DFT results

According to rev-vdW-DF2, a 4-atom Pd cluster on β-Si3N4(10-10) with 4.5 NH2 and 4.5 NH per nm² (lowest form found, unreacted with the surface) (remark: the same calculation in r2SCAN+rVV10 missed its lab check) has an E_f/atom, referenced to the bulk metal of 1.64 eV, an average binding energy per atom of the supported cluster, free-atom reference (positive = bound) of 2.39 eV and an energy cost of dividing into two surface-bound clusters with 2 and 2 atoms of 1.94 eV.
According to GGA-PBEsol, a 5-atom Pd cluster on α-cristobalite SiO2(101) with 2.4 OSiMe3 and 2.4 OH per nm² (lowest form found, unreacted with the surface) (remark: the same calculation in r2SCAN+rVV10 missed its lab check; may include a change of the surface itself; an atom lies within the surface; the program warned about an electronic state; a cluster reacted with the surface in this method; the flat form isn't level) has an E_f/atom, referenced to the bulk metal of 1.94 eV and an average binding energy per atom of the supported cluster, free-atom reference (positive = bound) of 2.51 eV.